DFT results

Compound	Symmetry	Functional	Result
ScTaVO6	P4_2nm	r²SCAN+U	ab-plane hole mass 4.6 m₀; effective hole mass along the crystallographic c axis 33 m₀
Sr2PdH6	I4/mmm	r2SCAN	g(EF) 0.067 per eV per atom
KSrBP2O8	Cc	r2SCAN	average Bader volume per K atom 19.8 Å³; average Bader volume per Sr atom 18.2 Å³; average Bader volume per B atom 1.1 Å³; average Bader volume per P atom 2.8 Å³; average Bader volume per O atom 16.4 Å³
CaGaSiH	P3m1	r²SCAN + spin-orbit coupling	valence-band spin splitting Δv 0.00 meV; valence-band spin-splitting constant 0.07 eV Å; SOC-induced conduction-band spin splitting 0.00 meV; spin-splitting coefficient αCB 0.18 eV Å
InZrF5	C2/c	r²SCAN + spin-orbit coupling	valence-band spin splitting Δv 0.00 meV; valence-band spin-splitting constant 0.00 eV Å; SOC-induced conduction-band spin splitting 0.00 meV; spin-splitting coefficient αCB 0.00 eV Å
C7H12N4O5	P2_1	r²SCAN+rVV10	effective hole mass 20° away from the [10−1] direction 17 m₀; hole effective mass along [010] 26 m₀; effective hole mass 7° away from the [101] direction 31 m₀
CsZn2NpCl8	R-3	r²SCAN+rVV10	electron DOS effective mass 21 m₀; effective conduction band density of states (300 K) 2.5e+21 cm^-3; CB1–CB2 separation within the CBM spin channel 0.12 eV; exchange splitting between the conduction band minima of the two spin channels 0.80 eV; density-of-states mass md* for holes 19 m₀; Nv at 300 K 2.1e+21 cm^-3
La2Ni4Ge3Sb	P-4m2	r2SCAN	formation enthalpy -0.68 eV atom⁻¹